First-principles data

- Be interstitial in hydrogenated amorphous silicon nitride (a-SiN:H, 20 at.% H), in the 0 charge state, mean over the most stable site of each cell: HSE06 on r2SCAN geometries (remark: not checked against measurements; the glass is a bond-switching model; the glass settled further in some cells; the guest binds to a flaw of the glass in some cells) formation energy with μ_Be set to the energy of an isolated Be atom -4.97 eV
- antipolar orthorhombic (Pbca) Hf0.5Zr0.5O2 with Al on 6.25% of the cation sites and W on 3.12% of the cation sites, stress-free, one quasi-random Zr15Hf14Al2WO64 cell: r²SCAN (remark: not checked against measurements) calculated Eg (counting any defect levels) 3.0 eV
- pristine Mo(110), surface Mo atom (bonded to 10 Mo, and to Ti and I of the adsorbate; level with the adsorbate-free surface's top heavy atom; one of 2 alike) beside intact adsorbed TiI4, coverage 0.89 × 10¹⁴ cm⁻²: r2SCAN on r2SCAN+rVV10 geometries (remark: partly dissociated, with a bond stretched by over 18%; at best metastable, as a reacted form is lower) Bader charge on Mo in the ground state -0.07 e, atoms-in-molecules (AIM) charge on Mo with the core vacancy present and its charge counted -0.52 e
- Cl-terminated Si0.5Ge0.5(100)-(2×1) (one Cl per dimer atom) after adsorption of 6.5 O atoms/nm², reaction H2O(g) → O(surface) + H2(g), surface unit cell of 1.23 nm²: RPBE//r2SCAN+rVV10 (remark: r2SCAN+rVV10 missed its lab check on metals; a rebuilt layer, which a real surface needn't reach; one random arrangement of the alloy) integral reaction energy at this coverage, averaged from zero coverage -1.21 eV
- CH3 adsorbed on Ru(0001) precovered with 1.3 cod per nm², 1.59 nm² cell, cod: 1,5-cyclooctadiene: rev-vdW-DF2 shortest interfacial C–Ru bond, adsorbate C to surface Ru 2.28 Å, largest C-H bond length inside the adsorbate 1.13 Å
- atomic Al adsorbed on Al/Ru-terminated RuAl(110): r2SCAN+rVV10//rev-vdW-DF2 (remark: the same calculation in rev-vdW-DF2 missed its lab check; the slab's lower magnetic state isn't used) formation energy with respect to Al(s) -0.86 eV
- amorphous In-Ga oxide (In:Ga = 1:2), O atom (bonded to 3 In and 1 Ga; to 2 In and 1 Ga without the defect; 2.89 Å from the defect) at interstitial H (charge -1; as a hydroxyl; nearest metals In at 2.5 Å, In at 2.5 Å, Ga at 2.5 Å, Ga at 2.6 Å and In at 2.6 Å): r²SCAN (remark: such values missed their lab check; a learned potential made the glass; metals trap two of the electrons, and in HSE06 such forms are almost never as stable as charge +1) electric quadrupole coupling constant C_Q of the O-17 nucleus 2.86 MHz, quadrupolar asymmetry 0.36
- reaction Ni(CH2CHCH2)(Cp)* → Ni(cyclo[CCHCHCHCH])(CH2CHCH2)* + H* on Al/Ni-terminated NiAl(110) precovered with 5.3 CH3 per nm², 0.94 nm² surface supercell: harmonic transition-state theory on optB88-vdW//rev-vdW-DF2 (remark: the same calculation in rev-vdW-DF2 missed its lab check on clean surfaces' barriers; may be too fast, as any rise to the separated fragments isn't counted) log10 kf(200 °C) in s⁻¹ 2.3, log10 kf(300 °C) in s⁻¹ 4.1, log10 kf(400 °C) in s⁻¹ 5.3, log₁₀ of the reaction probability per gas-surface collision at 300 °C, without blocking by the layer -5.7
- ordered GeSe0.25S0.75 (P-1, no. 2), Te-on-Se substitution, alloy with ordered site occupancies: HSE only thermodynamically stable charge state 0.00 e
- hydroxylated m-HfO2(-111) termination (per nm²: 2.3 terminal OH, 2.3 μ-OH, 2.3 H2O), N atom (bonded to 2 C, and to Hf of the surface) of intact adsorbed pyridine, coverage 0.76 × 10¹⁴ cm⁻²: r2SCAN+rVV10 bonded N–C distance 1.34 Å, N(adsorbate)-Hf(surface) bond distance 2.48 Å, height along the surface normal, measured from the adsorbate-free slab's topmost heavy atom 0.5 Å
- bare TiN (100) substrate, I atom (in I3Si; bonded to Si) of reacted SiI4 (split into I3Si (on Ti) and I (on Ti)), coverage 0.86 × 10¹⁴ cm⁻²: r2SCAN ΔSCF on r2SCAN+rVV10 geometries (remark: not checked against measurements; other products may be lower) I 3d5/2 BE shift, initial-state part (adsorbate-free surface WF added, reference: I bonded to Si in gas-phase SiI4) -1.84 eV
- β-gallia (C2/m, no. 12), S–vacancy complex (S_O–V_O), O sites with 3 Ga ligands, mean bond length 1.91 Å, and 4 Ga ligands, mean bond length 2.01 Å, net spin moment 0 μB when the charge is +2 and 1 μB when it is +1, metastable geometry at charge +1: r²SCAN (remark: one charge is never the lowest (negative U); one charge would lose its carrier to a band; the host also self-traps holes; such energies were too low in their lab check) photon energy of vertical emission on hole capture at charge +1, if radiative 2.33 eV
- Pt(MeCp)Me3 adsorbed on bare Ti(0001), coverage 0.84 per nm², intact: rev-vdW-DF2 (remark: the program warned about an electronic state; partly dissociated, with a bond stretched by over 18%; at best metastable, as a reacted form is lower in r2SCAN+rVV10) closest bonding distance of adsorbate Pt to surface Ti 2.62 Å
- alpha-aluminium oxide, C–C complex (C_Al–C_O), charge 0, spin 1/2, about C1 symmetry, nucleus: Al with 5 O at 1.83 to 1.98 Å and 1 C at 2.23 Å, 2.23 Å from the atom with the most spin: PBEsol on HSE06 geometries e²qQ/h of ²⁷Al 2.95 MHz, Voronoi spin population of the atom 0.025 electrons
- c-elemental silicon, In–Pt complex (In_Si–Pt_Si), N↑ − N↓ equivalent to 1 μB at q = 0 and 0 μB at q = -1: DD-r2SCAN (remark: other motions may carry the capture; such barriers missed their lab check, and real ones can be far lower) non-radiative hole-capture barrier by Marcus theory, starting from charge state -1 0.50 eV
- In-Ga-Zn oxide (amorphous, 1:3:2 metal atomic ratio), O atom (of a hydroxyl; neighbours Zn at 2.07 Å (which has 4 O), In at 2.12 Å (5 O); H at 0.974 Å; 0.97 Å from the defect) at interstitial H (charge +1; as a hydroxyl; nearest metals Zn at 2.4 Å, Zn at 2.5 Å, In at 2.6 Å, Ga at 2.6 Å and In at 2.7 Å): r2SCAN with half a core hole (remark: such values missed their lab check; a learned potential made the glass) O K-edge absorption onset shift relative to the same atom without the defect 1.46 eV, defect-induced shift of the same atom's O K-edge absorption centroid 0.70 eV
- non-crystalline La2Si2O7, reaction Si-O + HCl → Si-Cl + H-O of one molecule with one Si-O bond, averaged over 2 representative bonds: PBE0-D3(BJ) on r2SCAN+rVV10 geometries (remark: the same calculation in r2SCAN+rVV10 missed its lab check on reaction energies; a learned potential made the glass; the search is unsure in glasses with a metal; many such bonds gave no path; at some sites it includes a lasting rearrangement of the glass) energy change on reaction, starting from the free gas and the gas-free glass (negative when favoured) 1.94 eV
- gaseous Sc(CH3CH(CH3)O)Br2: ωB97X-D3(BJ) permanent electric dipole moment (μ) 4.01 D
- P replacing Sc at the coincidence interface between Al3Sc(111) and Ti(0001), one impurity atom per 0.87 nm², near-coincidence match of 1:4 surface cells, in-plane rotation 0°, misfit accommodated by straining the titanium -1.6% and -1.6%: GGA-PBEsol (remark: the same calculation in r2SCAN missed its lab check; an idealized interface, with no sites tried inside the Ti; the conductor would break within itself first) Rice-Wang change in work of separation per solute atom, solute on the Al3Sc fracture surface (negative if embrittling) 1.10 eV
- w-aluminium nitride, Hf–vacancy complex (Hf_Al–V_N), charge +1, spin 1/2, about Cs symmetry, nucleus: Al with 3 N at 1.88 to 1.91 Å, 3.01 Å from the atom with the most spin, mean of 2 alike: PBEsol on HSE06 geometries e²qQ/h of ²⁷Al 7.38 MHz, Voronoi spin population of the atom 0.143 electrons
- hydrogenated amorphous silicon, with 10% H (modelled as H12Si108), reaction Si-Si + HCl → Si-Cl + H-Si of one molecule with one Si-Si bond, lowest found in a search over such bonds: rev-vdW-DF2 on r2SCAN+rVV10 geometries (remark: barely checked against measurements; a learned potential made the glass; some cells of the glass have a lower form; probably about 0.2 eV too low, to judge by coupled cluster on molecules; the molecule may have easier ways to react; the attacked bond doesn't fully break) E(TS) − E(free molecule) − E(empty glass) -0.09 eV
- gaseous PdF(hfac), name: fluoro(hexafluoroacetylacetonato)palladium: G0W0@ωB97X-D3(BJ)//ωB97X-D3(BJ) (remark: not checked against measurements) ionisation energy of occupied level 19, counted from the highest, degenerate levels grouped 19.3 eV, ionisation energy of occupied level 20, counted from the highest, degenerate levels grouped 21.0 eV, ionisation energy of occupied level 21, counted from the highest, degenerate levels grouped 21.7 eV, ionisation energy of occupied level 22, counted from the highest, degenerate levels grouped 22.7 eV, ionisation energy of occupied level 23, counted from the highest, degenerate levels grouped 24.4 eV, ionisation energy of occupied level 24, counted from the highest, degenerate levels grouped 25.3 eV
- reactant complex of the gas-phase ligand exchange MoH2(EtCp)2 + Zn(C2H5)2 → MoH(C2H5)(EtCp)2 + ZnH(C2H5), singlet state: ωB97X-D3(BJ) Zn–H distance (bond formed in the reaction) 2.07 Å, zinc-hydrogen bond order from Mayer analysis for the bond that the reaction forms 0.12
- gas-phase ligand exchange Ru(C2H5)Cp(CO)2 + SiH2I2 → RuCpI(CO)2 + SiH2ICH2CH3: ωB97X-D3(BJ) entropy of reaction at 298 K and 1 bar 10.9 J/(mol K), zero-point energy correction to the reaction enthalpy -0.2 kJ mol⁻¹
- dissociation of adsorbed HCHO into adsorbed HCO and H on CO-precovered Ir(111) (7.8 CO per nm²), 1.03 nm² surface supercell: harmonic transition-state theory on rev-vdW-DF2 (remark: this method missed its lab check on clean surfaces' barriers; the layer rearranges into a higher form than its reference, and a lower one may exist; any barrier to entering the layer is left out; the saddle is mainly another motion than the bond's breaking) log₁₀ of the reaction probability per gas-surface collision at 300 °C, without blocking by the layer -0.4
- gaseous Cr(CO)5(OH2), name: aquapentacarbonylchromium: B2GP-PLYP-D3(BJ)//ωB97X-D3(BJ) (remark: not checked against measurements; the double hybrid and the other functionals disagree) vertical ionization energy 8.51 eV, adiabatic ionization energy 8.28 eV
- bare MgO (100) substrate, surface Mg atom (bonded to 5 O, and to N of the adsorbate; 0.1 Å above the adsorbate-free surface's top heavy atom) beside intact adsorbed SiH3(NMe2), coverage 0.71 × 10¹⁴ cm⁻²: r2SCAN+rVV10 d_min(Mg–O) 2.02 Å, max. Mg-O bond distance 2.24 Å, bond length between surface Mg and adsorbate N 2.43 Å
- the gas-phase oxidative addition IrCl(CO)3 + CH3OH → IrH(CH3O)Cl(CO)3: ωB97X-D3(BJ) distance in the product between the formerly bonded O and H atoms 2.58 Å, MBO(O···H) for the cleaved bond in the product 0.00, r(Ir–O) for the bond formed in the product 2.01 Å, Mayer's bond order for the new iridium-oxygen bond in the reaction product 0.68, r(Ir–H) for the bond formed in the product 1.59 Å, Mayer's bond order for the new iridium-hydrogen bond in the reaction product 0.84
- reactant complex of the gas-phase protolysis Ni(tmeda)Cl2 + CH3CH(CH3)OH → Ni(CH3CH(CH3)O)(tmeda)Cl + HCl, triplet; tmeda: tetramethylethylenediamine: ωB97X-D3(BJ) molar entropy at 298 K and 1 bar referenced to the isolated reactants -190.3 J/(mol K), q_Hirshfeld (first reactant fragment) -0.10 e, net unpaired spin population on the atoms from the first reactant 1.95
- zincblende gallium(III) phosphide (F-43m, no. 216), Zn–vacancy complex (Zn_Ga–V_P), charge 0, atom: P with 1 Zn at 2.29 Å and 3 Ga at 2.34 to 2.36 Å, 2.3 Å from the defect: HSE06 ΔSCF on r2SCAN geometries (remark: such values missed their lab check, which had only other elements; one k-point can split like atoms by about 0.3 eV) P 2p core-level binding energy shift from the defect-free crystal -0.28 eV
- rock-salt CaO supercell with 4 of its 16 Ca atoms replaced by Be, single SQS cell clamped at its stress-free shape and volume, P1 space group, pseudocubic setting with a ≤ b ≤ c, one domain, T = 0 K: r2SCAN+rVV10 with PBEsol's Born charges and ε∞ (remark: not checked against measurements) large-signal εr (E ∥ b, ±1 MV/cm) 11.2, b-axis polarization induced by an electric field of 1 MV/cm 0.90 μC/cm2, energy storage density at 1 MV/cm along b 0.45 J/cm³
- Ta2C (P-3m1), Re on Ta's site, rich limits set by the pure elements or spontaneous vacancies, ignoring other compounds: optB86b-vdW on r2SCAN geometries (remark: not checked against measurements) solution energy of Re under Ta-rich conditions, relative to bulk Re 1.17 eV, solution energy of Re under C-rich conditions, relative to bulk Re 0.17 eV